With r²SCAN+rVV10, we obtain for the (01-13) surface of Ge2Sb2S5 [P-3m1] (ending in S over Ge2Sb2S and, on the other side, ending in S over S) a γ_avg of 0.22 J/m^2 and an average of the principal surface stresses (mean of both faces, tension positive) of 0.9 N/m. With r2SCAN, we obtain for the (001) surface of CrRh2Te4 [C2/m] (ending in Rh over Te and, on the other side, ending in Te over Cr) a γ_avg of 0.77 J/m^2 and an average of the principal surface stresses (mean of both faces, tension positive) of 0.9 N/m. With r2SCAN, we obtain for the (101̄1) face of ordered Ba₀.₅Sr₀.₅Ni₂Ge [P6̄m2] (Ni termination above Ni and Sr and, on the other side, Ge termination above Ni) a γ_avg of 1.24 J/m^2 and an average of the principal surface stresses (mean of both faces, tension positive) of 0.6 N/m. Calculations on the (100) face of Co3 Si4 [C2/m] (Si termination above Co) with r2SCAN yield a γ_avg of 1.68 J/m^2 and an average of the principal surface stresses (mean of both faces, tension positive) of -0.2 N/m. With r²SCAN+rVV10, we obtain for the (0001) face of As4 Ge1 Te7 [P3̄m1] (Te termination above As, Te and As and, on the other side, Te termination above As, Te and Ge) a γ_avg of 0.18 J/m^2, an E_cleav of 21.9 meV Å⁻² and an average of the principal surface stresses (mean of both faces, tension positive) of 0.4 N/m. Calculations on the (110) face of ordered AlSb₀.₂₅As₀.₇₅ [P4̄3m] (Al₂SbAs termination above Al₂As₂ and, on the other side, Al₂As₂ termination above Al₂SbAs) with r²SCAN+rVV10 yield a γ_avg of 0.87 J/m^2 and an average of the principal surface stresses (mean of both faces, tension positive) of 0.6 N/m. Calculations on the (100) surface of Y2CoGa8 [P4/mmm] (ending in Y2CoGa3 over 5 Ga and, on the other side, ending in 5 Ga over Y2CoGa3) with r2SCAN yield a γ_avg of 1.06 J/m^2 and an average of the principal surface stresses (mean of both faces, tension positive) of 2.0 N/m. Calculations on the (011) surface of TbCoC2 [Amm2] (ending in half a plane of Tb over C and, on the other side, ending in half a plane of Tb over Co) with r2SCAN yield a γ_avg of 2.53 J/m^2 and an average of the principal surface stresses (mean of both faces, tension positive) of -0.8 N/m. Calculations on the (100) surface of Ho4NiGa12 [Im-3m] (ending in half a plane of Ga over Ho4Ga2 and, on the other side, ending in half a plane of Ga over NiGa8) with r2SCAN yield a γ_avg of 1.25 J/m^2 and an average of the principal surface stresses (mean of both faces, tension positive) of 1.3 N/m. With r2SCAN, we obtain for the (110) surface of Ag2HgGeSeS3 [Cm] (ending in half a plane of Hg over Se and, on the other side, ending in half a plane of Hg over S) a γ_avg of 0.29 J/m^2 and an average of the principal surface stresses (mean of both faces, tension positive) of 0.0 N/m. Calculations on the (001) face of Cu9 Fe9 S16 [P4̄2m] (Cu₃Fe (out of Cu₅Fe₃) termination above 8 S and, on the other side, Cu₂Fe₂ (out of Cu₅Fe₃) termination above 8 S) with r2SCAN yield a γ_avg of 0.59 J/m^2 and an average of the principal surface stresses (mean of both faces, tension positive) of -0.4 N/m. Calculations on the (22-3) surface of Ca2W3O8 [Cm] (ending in Ca2WO4 (out of Ca2W3O8) over Ca2W3O8 and, on the other side, ending in W2O4 (out of Ca2W3O8) over Ca2W3O8) with r²SCAN+U yield a γ_avg of 1.52 J/m^2, an occupied surface-state energy relative to the VBM of 0.40 eV and an average of the principal surface stresses (mean of both faces, tension positive) of -0.5 N/m. With r²SCAN+rVV10, we obtain for the (001) face of Ag1 Se1 Te2 [I4mm] (TeSe termination above AgTe and, on the other side, AgTe termination above TeSe) a γ_avg of 0.42 J/m^2 and an average of the principal surface stresses (mean of both faces, tension positive) of 0.6 N/m. Calculations on the (110) face of Al1 Ca2 Pt2 Zn1 [Ibam] (Pt termination above Ca) with r2SCAN yield a γ_avg of 0.99 J/m^2 and an average of the principal surface stresses (mean of both faces, tension positive) of 0.8 N/m. With r²SCAN+U, we obtain for the (111) surface of Ni4TiGeO8 [F-43m] (ending in half a plane of Ni over 4 O and Ti and, on the other side, ending in half a plane of Ni over 4 O and Ge) a γ_avg of 2.06 J/m^2, an occupied surface-state energy relative to the VBM of 0.33 eV, an unoccupied surface-state position below the conduction band edge of 1.91 eV and an average of the principal surface stresses (mean of both faces, tension positive) of -1.1 N/m. With r2SCAN, we obtain for the (103) face of Ag2 Cd1 Ge1 S4 [I4̄2m] (S termination above Ge and, on the other side, Ag termination above S) a γ_avg of 0.43 J/m^2 and an average of the principal surface stresses (mean of both faces, tension positive) of 0.2 N/m.